Q: What does r2SCAN give for H_i migration in HfZrO4 (HZO) (space group Pc, No. 7) (an ordered alloy, path: the lowest for long-range travel within one plane, charge +1) (remark: a rival form or path lies close; not checked against measurements)?
A: The migration volume (positive if pressure raises the barrier) is 0.6 Å³, the slope of the migration barrier with tensile biaxial strain in the (001) plane is -44 meV/% and the slope of the migration barrier with tensile strain under uniaxial stress along [100] is -21 meV/%.

Task: estimate the r2SCAN result for Na dissolved interstitially in a-SiCN:H with 21% H (defect charge +1, energetically preferred site of each cell, arithmetic mean over cells) (remark: this method missed its lab check; the glass is a bond-switching model; the guest binds to a flaw of the glass in some cells).
Answer: distance from Na to its nearest atom 2.41 Å

Task: estimate the HSE06 on r2SCAN+rVV10 geometries result for antipolar Pbca-Hf0.5Zr0.5O2 with 9.38% of the host cations replaced by cobalt and 4.69% of the oxygen sites left vacant to compensate (zero stress, one Zr15Hf14Co3O61 special quasirandom structure (SQS)) (remark: not checked against measurements).
Answer: theoretical band gap (counting any defect levels) 4.2 eV

Q: What does ωB97M-V//PBE0-D3(BJ) give for the gas-phase reaction Si(OMe)4 → SiH(OMe)3 + HCHO (remark: not checked against measurements)?
A: The activation enthalpy at 298 K (one step) is 320.6 kJ/mol, the Gibbs energy of activation at 298 K and 1 bar (one step) is 324 kJ/mol, the Gibbs energy of activation at 500 K and 1 bar (one step) is 324 kJ/mol and the Gibbs energy of activation at 700 K and 1 bar (one step) is 324 kJ/mol.